First-principles data

Q: What does SevenNet-l3i5 (machine-learned potential) give for tetragonal Y4CSn2 (I4/mmm, tetragonal)?
A: The formation enthalpy is -0.7 eV/atom.